{"formula": "Ru(dmbd)(CO)3 adsorbed on Ru(0001) precovered with 7.5 H per nm²", "case": "1.59 nm² cell, dmbd: 2,3-dimethylbutadiene", "xc": "r²SCAN+rVV10//rev-vdW-DF2", "remark": "the same calculation in rev-vdW-DF2 missed its lab check on clean surfaces; a ligand is bound by another atom than usual", "adsorption energy (negative if bound) [eV]": -4.10}